Calculated properties

| Formula | System | Functional | Remark | Result |
|---|---|---|---|---|
| zinc oxide | Pd_Zn defect, charge 0, spin 1, about Cs symmetry, nucleus: O with 3 Zn at 1.97 Å and 1 Pd at 2.14 Å, 2.14 Å from the atom with the most spin, mean of 2 alike | hybrid DFT (HSE06) | - | PAW-sphere p spin population of the atom 0.138 electrons |
| amorphous SiOₓ with x = 1.5 (modelled as Si44O66) | reaction Si-O + HCl → Si-Cl + H-O of one molecule with one Si-O bond, at one 1.66 Å bond picked for a low transition state, with the attacked Si bonded to 2 O and 2 Si, and the leaving O to 2 Si at an angle of 145° to the bond, before the molecule comes | r²SCAN+rVV10 | the glass is a bond-switching model | net Bader charge of the silicon atom under attack 1.66 e; Bader charge on the leaving O atom -1.64 e |